With r2SCAN, we obtain for an O atom (neighbours Ga at 1.83 Å (which has 4 O), Zn at 1.89 Å (4 O), Ga at 2.00 Å (4 O), In at 2.65 Å (6 O); 2.06 Å from the defect) at an O vacancy (charge +2; the missing O was bonded to 2 Ga and 1 Zn; nearest metals Ga at 1.9 Å, Zn at 1.9 Å, Ga at 2.0 Å, Zn at 3.2 Å and Zn at 3.3 Å) in non-crystalline InGaZnO4 formed by cooling at 3 kelvin per picosecond (remark: such values missed their lab check; a learned potential made the glass) an electric quadrupole coupling constant C_Q of the O-17 nucleus of 4.71 MHz and an electric field gradient asymmetry parameter of 0.63.